{"formula": "Co3PtGeSi3", "sg": "R3", "case": "neutral Co-on-Pt antisite, 32-atom cell, from the pure elements", "xc": "PET-OMat-S (machine-learned potential)", "formation enthalpy [eV]": -0.49}